- Rh4Sb4SeS3 (space group R3): rSCAN calculated band gap Eg 1.04 eV
- tungsten diphosphide (space group C2/m): HSE N(E) within ~0.2 eV of EF 0.178 states/eV per atom
- Ni7Cu2 (space group P-31m): PET-OMat-S (machine-learned potential) stiffness matrix element C44 69.82 GPa, Poisson's ratio (Voigt–Reuss–Hill average) 0.311, polycrystalline longitudinal elastic wave velocity vl 5.788 km/s, transverse wave speed cT in a polycrystalline solid 3.033 km/s, θD from elastic constants 454.8 K
- Ga2 In1 Pt2 Sc1 (space group P-3m1), 7.5 GPa: LDA N(E) within ~0.2 eV of EF 0.433 states/eV per atom
- C3 Ge3 Si8 Sn2 (space group Pm), 4.5 GPa: LDA N(E) within ~0.4 eV of EF 0.122 states/eV per atom
- Ni5In2Sn (space group I4/mmm): PET-OMat-S (machine-learned potential) V/N 14.3 Å3/atom
- Ag2 Cu1 Fr1 Te2 (space group C2/m): HSE mass per unit volume 5.137 g/cm^3, ⟨dNN⟩ 2.789 Å, a-axis lattice constant 10.08 Å, unit-cell parameter b 6.265 Å, lattice parameter c 7.758 Å, β angle of the conventional unit cell 89.70 degrees
- Au2 In1 La1 O4 (space group C2/m): optPBE-vdW ΔHf -1.72 eV per atom